When GeIn4STe6 in P-3m1, trigonal (lattice fixed to that of GeAs4STe6) is calculated with LDA, the density of states within about 0.4 eV of the Fermi level is 0.371 states/eV per atom.